[a collision-limit estimate on ωB97M-V//PBE0-D3(BJ)] gas-phase reaction Sc(NHMe)3 → Sc(NHMe)2 + NHMe (remark: not checked against measurements): log10 of the upper limit to the high-pressure-limit rate constant (s⁻¹) at 200 °C = -24.2, log10 of the upper limit to the high-pressure-limit rate constant (s⁻¹) at 300 °C = -16.7, log10 of the upper limit to the high-pressure-limit rate constant (s⁻¹) at 400 °C = -11.4